DFT results

Formula & Symmetry & System & Theory & Result \\
\hline
ordered Mg$_{0.6}$Zn$_{0.4}$S$_{0.2}$Te$_{0.8}$ & Cm, #8 & - & r2SCAN & energy of formation -0.94 eV per atom \\
CaZnGa$_2$Al & I-4m2, #119 & - & BEEF-vdW & bulk modulus 55 GPa \\
Tl2PBi & I-42d & - & r2SCAN & lowest optical phonon at the zone centre (negative if imaginary) 12.67 cm⁻¹ \\
WVTe$_4$ & P-6m2, #187 & - & HSE06 & calculated band gap 0.40 eV \\
BeCu$_2$Cl$_4$ & I-42m, #121 & P = 8 GPa & HSE03 & calculated smallest direct gap 4.049 eV \\
Ca$_2$SnO$_4$ & Pbam, #55 & biaxial ε$_∥$ = -3%, (001) plane & rigid-ion Morse (force field) & lowest optical phonon at the zone centre (negative if imaginary) 98.32 cm⁻¹ \\
MnCrB$_2$ & Amm2, #38 & - & WC & net moment 0.49 μB per atom \\
Pt$_3$SeS$_3$Te$_2$ & P3m1, #156 & biaxial ε$_∥$ = +1.2%, (0001) plane & r²SCAN+D3(BJ) & strain normal to the (0001) plane -2.376 % \\